Simulation summary

monoclinic Cd₃Mg₃Zn₂S₅Se₃ (Cm) / mBJ / CBM effective mass: 0.27 m0
trigonal Cs₂RbSn₃Br₉ (P-3m1) / DFT-PBE / CBM effective mass: 0.13 m0
InGa3As4 (Amm2) / DFT-r2SCAN / CBM effective mass: 0.03 m0
rhombohedral InGaAl₄N₆ (R3) / DFT-PBE / CBM effective mass: 0.24 m0
monoclinic H₄MnO₂BrCl (Cm) / revTPSS (remark: not the ground state; doubtful) / CBM effective mass: 2.07 m0
monoclinic Mg₂Cd₄SeTe₅ (Cm) / DFT-PBEsol / CBM effective mass: 0.10 m0
orthorhombic SnGeCSiO₈ (Imm2) / DFT-PBE / CBM effective mass: 0.38 m0
orthorhombic Mg₃CdH₆F₂ (Amm2) / PBE+D3(BJ) / CBM effective mass: 0.48 m0
rhombohedral Ga₄Al₃InO₁₂ (R3) / DFT-PBE / CBM effective mass: 0.28 m0
Hf2ZrSnO8 (Pmmm) / DFT-PBEsol / CBM effective mass: 0.41 m0
CuGaSSe (Cc) / DFT-PBE / CBM effective mass: 0.09 m0
trigonal BaCaRe₂H₁₈ (P-3m1) / DFT-PBE / CBM effective mass: 1.55 m0